Computed values

* free-standing (101) slab of tetragonal (P42/nmc) Hf0.5Zr0.5O2 with 6 cation layers, indexed on a 3.6 × 3.6 × 5.2 Å cell, Hf and Zr in alternate planes, bare, doped with 2 La for Hf and 1 O vacancy per 45 Å² cell, dopants in the outermost cation layer: one-shot HSE06 on r2SCAN+rVV10 orbitals and geometries (remark: the same calculation in r2SCAN+rVV10 missed its lab check; the doped film is only metastable; includes the doped film's leaving its phase with the dopants in the middle) seg. energy w.r.t. mid-film (negative means favorable) -0.595 eV per La
* free-standing (101) slab of tetragonal (P42/nmc) HfO2 with 6 cation layers, indexing cell: 3.6 × 3.6 × 5.2 Å, surfaces: bare, defects per 45 Å² cell: 2 La_Hf and 1 V_O, dopant position: outermost cation layer: one-shot HSE06 on r2SCAN+rVV10 orbitals and geometries (remark: the same calculation in r2SCAN+rVV10 missed its lab check; the doped film is only metastable; includes the doped film's leaving its phase with the dopants in the middle) seg. energy w.r.t. mid-film (negative means favorable) -0.481 eV per La